First-principles data

formula & case & method & remark & out-of-plane electric field in the film (negative if it opposes the polarization) [MV/cm] \\
\hline
a shorted capacitor of polar (Pca21) Hf0.5Zr0.5O2 (001) between W(110) electrodes & 8 cation planes thick, ordered alloy, bcc W strained to fit the film, abrupt single-domain model, polarization counted from cubic fluorite, with 1/2 O removed and 1/2 F added for each outermost cation at its top interface, polarized toward the top interface & RPBE on r2SCAN+rVV10 geometries & not checked against measurements & 0.6 \\
ferroelectric orthorhombic (Pca2_1) HfO2(111) sandwiched between short-circuited Pt(111) electrodes & 6 cation planes thick, fcc Pt strained to fit the film, abrupt single-domain model, polarization counted from cubic fluorite & r2SCAN+rVV10 & not checked against measurements; an electrode reconstructed & 0.8 \\